DFT results

When the Mg6AuGa(100) surface [I4/mmm, No. 139] (7.4 Å thick film) is calculated with DFT-HSE06, the work function φ is 3.83 eV.
We ran DFT (LDA) on a neutral Hf vacancy in a sheet of HfVS2Se2 (36-atom cell) and found that its work function φ is 5.76 eV.
We ran BEEF-vdW on the Mn(010) surface [Cmcm, No. 63] (13.7 Å thick film) and found that its work function φ is 4.82 eV. As measured, Mn (bcc) has a work function of 4.1 eV.
When the LaPTe(010) surface [Pnma, No. 62] (10.1 Å thick film) is calculated with r2SCAN+D4, the work function φ is 4.04 eV.
We ran DFT-PBEsol on the Ti2WGe2(101) surface [P4/mbm, No. 127] (12.3 Å thick film) and found that its work function φ is 4.05 eV.
We ran DFT-PBEsol on a (001) thin film of MoNi2 (~8 Å thick ({0001} of the parent hexagonal lattice), outermost Ni replaced by Pd) and found that its work function φ is 5.27 eV.
We ran DFT-PBEsol on a (10-10) thin film of SrPt2CuSi2 (thickness t ≈ 11 Å (ordered-cell indices)) and found that its work function φ is 4.58 eV.
We ran r2SCAN+D3(BJ) on a 2D sheet of TaMoS3Se [Pmc2_1, No. 26] (1L nanosheet) (remark: doubtful) and found that its work function φ is 6.07 eV.
When the (101) surface of La3V2N6 [I4/mmm] (7.6 Å film) is calculated with DFT-PBEsol, the work function φ is 3.16 eV.
We ran DFT-HSE06 on the D1a MoNi4(100) surface (8.5 Å thick film) and found that its work function φ is 4.78 eV.
When the MgCo4Sn6(001) surface [I-42m, No. 121] (9.3 Å thick film) is calculated with DFT (LDA), the work function φ is 4.69 eV.
When the Sc2Co3Si(10-10) surface [P6_3/mmc, No. 194] (4.3 Å thick film) is calculated with DFT-HSE06 (remark: doubtful), the work function φ is 3.26 eV.
When the (0001) surface of Ni [R-3m] (12.0 Å film) is calculated with DFT-r2SCAN, the work function φ is 4.87 eV. Measurements on Ni (A1 (fcc), Fm-3m) find a work function of 5.01 eV (photoelectric emission).
We ran DFT-r2SCAN on the Nb4V2Mo3(10-10) surface [P-3m1, No. 164] (3.9 Å thick film) and found that its work function φ is 4.09 eV.
We ran DFT-HSE06 on the Sc5ZrRu6(001) surface [Immm, No. 71] (20.2 Å thick film) and found that its work function φ is 4.00 eV.
When the Ta8Sn(110) surface [I4/mmm, No. 139] (13.9 Å thick film) is calculated with DFT-r2SCAN, the work function φ is 4.94 eV.
When the ScRuIn(110) surface [I4mm, No. 107] (11.8 Å thick film) is calculated with DFT-HSE06 (remark: doubtful), the work function φ is 4.12 eV.
When the TiV2Mn(100) surface [Immm, No. 71] (8.8 Å thick film) is calculated with BEEF-vdW, the work function φ is 3.77 eV.
When the La4AgZn2Al(10-10) surface [R-3m, No. 166] (4.6 Å thick film) is calculated with DFT-HSE06, the work function φ is 2.79 eV.
We ran DFT-HSE06 on a (110) thin film of AuAg4 (≈9-Å-thick layer, film plane {210} in the underlying cubic frame, outermost Ag exchanged for Pd) and found that its work function φ is 4.36 eV.
When a neutral Se vacancy (site 4 of 8) in a sheet of Zr2TaSnSe8 (36-atom cell) is calculated with DFT-r2SCAN, the work function φ is 5.21 eV.
We ran DFT-HSE06 on a (100) thin film of MoRu2Ni (thickness ≈ 8 Å, indexed as {11-20} in the underlying hexagonal cell, Pt substituted for the outermost Ni) and found that its work function φ is 4.58 eV.
When the Mg2Y3In(110) surface [P4/mmm, No. 123] (5.3 Å thick film) is calculated with DFT-HSE06, the work function φ is 3.57 eV.
We ran DFT-r2SCAN on the RuCo3(11-20) surface [P-6m2, No. 187] (7.7 Å thick film) and found that its work function φ is 4.41 eV.